DFT results

Crystal & Symmetry & Functional & Remark & E$_f$ [eV/atom] \\
\hline
Sc$_2$InGa$_3$N$_6$ & P-3m1 & PBEsol & - & -0.73 \\
Na$_2$HgF$_5$ & P4/mmm & PBEsol & - & -1.72 \\
SnPb2O4 & P1 & rVV10 & - & -1.32 \\
KRbAuBr3I & Pm & SevenNet-l3i5 (machine-learned potential) & - & -1.15 \\
VCoSi & P6$_3$mc & TM & doubtful: it includes the strain energy of another functional's geometry & -0.59 \\
Al$_6$As$_5$Sb & P3m1 & PBEsol & - & -0.36 \\
B7NP6 & I-4m2 & LDA & doubtful: it includes the strain energy of another functional's geometry & -0.40 \\
Ca$_4$Po$_3$Te & Pm-3m & revTPSS & - & -1.53 \\
ScTlGeBr6 & P312 & PET-MAD-S 1.6 (machine-learned potential) & - & -1.41 \\
CdBi$_4$Sb$_4$Se & R3m & optB88-vdW & doubtful: it includes the strain energy of another functional's geometry & 0.04 \\
Ti2TaNbC4 & P4mm & HSE06 & - & -0.91 \\
ordered YSi$_{1.5}$Ge$_{0.5}$ & C222$_1$ & r2SCAN & - & -0.56 \\